DFT results

Task: estimate the r2SCAN result for La2Mn3O9 (space group Cmmm).
Answer: net magnetization 0.00 μB per atom

Task: estimate the r2SCAN result for BaPbTi2O6 (space group P4mm).
Answer: volumetric mass density 6.99 g cm⁻³, formation energy with respect to competing phases 14 meV per atom and cohesive energy per atom 6.09 eV/atom

Task: estimate the the RPA on formation and cohesion (on PBEsol's orbitals) result for Ti2Al (space group P63/mmc) (remark: from hcp Ti).
Answer: formation energy from exact exchange plus RPA correlation (EXX+RPA) -0.31 eV/atom

Q: What does HSE06 with spin-orbit coupling give for NaTaSe2 (space group P-6m2)?
A: The computed E_gap is 0.62 eV.

Q: What does r2SCAN give for RuCuZn2 (space group Fm-3m)?
A: The shear modulus is 62 GPa and the modulus of elasticity is 166 GPa.

Task: estimate the PBE result for NpRh2Si2 (space group I4/mmm).
Answer: volume per atom 16.5 Å^3/atom

Q: What does r2SCAN+rVV10 give for LiMnGeF7 (space group Pnn2)?
A: The volumetric mass density is 4.00 g cm⁻³, the formation energy with respect to competing phases is 36 meV per atom and the cohesive energy per atom is 4.42 eV/atom.

Q: What does r2SCAN give for GdLuFe4 (space group R-3m)?
A: The volumetric mass density is 9.51 g cm⁻³, the formation energy with respect to competing phases is 28 meV per atom, the cohesive energy per atom is 4.53 eV/atom and the electronic density of states at the Fermi level N(EF) is 0.79 per eV per atom.